Formula	Symmetry	Functional	Remark	Result
tetragonal dimercury dichloride	I4/mmm	EV93	-	calculated smallest valence-to-conduction band gap at the same k-point 3.471 eV
tetragonal Sr₂Au	I4/mmm	r2SCAN meta-GGA	-	ab-plane electron-phonon resistivity at 300 K 17.46 μΩ cm; ρ_c (phonon-limited, 300 K) 15.85 μΩ cm; λ 0.282; 300 K electron mean free path 10.48 nm
hexagonal TaW₂MoP₄	P-6m2	DFT (PBEsol)	-	electronic DOS in a window of about ±0.2 eV centered on the Fermi energy 0.403 states/eV per atom; Voigt–Reuss–Hill shear modulus 143.8 GPa; Hill Young's modulus E_H 359.9 GPa; elastic stiffness constant C11 358.3 GPa; elastic stiffness constant C12 137.6 GPa; elastic stiffness constant C13 181.1 GPa
Al3Ga5C2O8	P1	r2SCAN meta-GGA	-	crystallographic density D_x 4.087 g/cm^3; average nearest-neighbor distance 1.829 angstrom; a-axis length 5.245 angstrom; length of lattice vector b 5.246 angstrom; length of lattice vector c 9.267 angstrom; mean Al–neighbor distance (4 nearest neighbors) 1.832 angstrom
monoclinic Mg₃ZnSeTe₃	Pm	HSE06 hybrid DFT	-	calculated smallest valence-to-conduction band gap at the same k-point 2.359 eV; harmonic average of the effective mass of holes over crystal directions 0.388 m_0
BAl2N3	Cmc21	PET-OMAD-S (machine-learned potential)	-	bulk modulus B 239 GPa
cubic Al₃Ge	Pm-3m	r2SCAN+D3(BJ)	doubtful	average band velocity magnitude at E_F 10.60 10⁵ m/s
trigonal Ca₂MgO₃	P-3m1	DFT-LDA	-	minimum optical phonon frequency ω_min at the Γ point (imaginary modes negative) 172.1 1/cm; one-third of the trace of the high-frequency dielectric tensor 3.751; mean long-wavelength refractive index 1.937; signed birefringence (n_ε − n_ω) -0.004